{"compound": "Co2ZnGe", "space_group": "P4/mmm", "method": "r²SCAN", "Weiss temperature [K]": -3.2}
{"compound": "monoclinic Pt₂Ni₂V", "space_group": "C2/m, monoclinic", "method": "r2SCAN+SOC", "m_orb(V) for M ∥ b [μB]": -0.007, "m_orb(Ni) for M ∥ b [μB]": 0.014, "orbital contribution to the V magnetic moment with spins oriented along [−0.15 0 1] [μB]": -0.005, "orbital contribution to the Ni magnetic moment with spins oriented along [−0.15 0 1] [μB]": 0.028, "orbital contribution to the Pt magnetic moment with spins oriented along [−0.15 0 1] [μB]": 0.032}
{"compound": "monoclinic Bi₂Se₃", "space_group": "P2₁/m, monoclinic", "method": "HSE06+SOC", "σ/τ in the direction of maximum conductivity at zero doping and T = 300 K [×10¹⁸ per Ω m s]": 2.3e-05, "σ_2/τ (undoped, 300 K) [×10¹⁸ per Ω m s]": 1.7e-05, "smallest eigenvalue of the σ/τ tensor at zero doping and 300 K [×10¹⁸ per Ω m s]": 8.7e-06}
{"compound": "ZrNiRhAu", "space_group": "Pmmm", "system": "197Au Mössbauer spectrum", "method": "r²SCAN", "quadrupolar splitting for Au [mm/s]": 1.07, "main component V_zz of the EFG tensor at Au [×10²¹ V/m²]": 9.93, "asymmetry parameter η of the Au EFG tensor": 0.30}
{"compound": "monoclinic In₃AuIr", "space_group": "P2, monoclinic", "method": "r²SCAN", "Au quadrupolar coupling constant C_Q (absolute value) [MHz]": 380, "max. NQR freq. (Au) [MHz]": 196}
{"compound": "ZrFeCo2", "space_group": "R-3m", "method": "r2SCAN+SOC", "magnetocrystalline anisotropy energy per unit volume [MJ/m³]": 0.10, "magnetic anisotropy ΔE [meV per magnetic atom]": 0.012}
{"compound": "Ba2Nb2O7", "space_group": "Cmc21", "system": "interstitial Ba", "method": "r2SCAN with HSE06 band edges", "E_c − ε(2+/1+) [eV]": 0.31}
{"compound": "Tl2Sr(SeO4)2", "space_group": "R-3m", "system": "holes", "method": "HSE06+SOC", "maximum S²σ/τ at 300 K [×10¹⁰ W/(m K² s)]": 23, "maximum S²σ/τ at 600 K [×10¹⁰ W/(m K² s)]": 36, "maximum S²σ/τ at 900 K [×10¹⁰ W/(m K² s)]": 39}
{"compound": "orthorhombic Mn₂ScB₆", "space_group": "Immm, orthorhombic", "method": "r2SCAN+SOC", "local orbital moment on Mn for spin quantisation along the c axis [μB]": -0.004, "orbital moment of Mn for a-axis magnetisation [μB]": 0.004}
{"compound": "monoclinic GaPt₂Sr₂", "space_group": "C2/c, monoclinic", "method": "r²SCAN", "main component V_zz of the EFG tensor at Pt [×10²¹ V/m²]": 32.9, "asymmetry parameter η of the Pt EFG tensor": 0.86}
{"compound": "tetragonal BiNa₂F₆", "space_group": "P4₂/mnm, tetragonal", "method": "r²SCAN", "formation energy [eV/atom]": -2.58}
{"compound": "Pb3EuCl8", "space_group": "R-3m", "method": "r2SCAN+U", "Curie temperature T_C [K]": 0.64, "mean-field transition temperature T_MF [K]": 1.3, "Weiss temperature [K]": 1.3, "energy width of the spin-wave spectrum [meV]": 0.13}